DFT results

[HSE06 + SOC] Zn4B6O12Se in I-43m, electron carriers: Seebeck coefficient at 300 K (doping 1e+18 per cm³) = -399 μV/K, Seebeck coefficient at 300 K (doping 1e+19 per cm³) = -209 μV/K, Seebeck coefficient at 300 K (doping 1e+20 per cm³) = -67 μV/K
[r2SCAN] CuInO(PO4) in Pnma: rms displacement along one axis at 0 K (Cu) = 0.041 Å, rms displacement along one axis at 0 K (In) = 0.033 Å, rms displacement along one axis at 0 K (P) = 0.039 Å, rms displacement along one axis at 0 K (O) = 0.059 Å